Computed values

* tetragonal NaPd$_{4}$ (space group I4/m, No. 87): DFT (r2SCAN) average volume per atom 15.5 Å³/atom
* triclinic AgCd$_{4}$Al(BF$_{4}$)$_{4}$F$_{10}$ (space group P$\bar{1}$, No. 2): r2SCAN+rVV10 average volume per atom 12.4 Å³/atom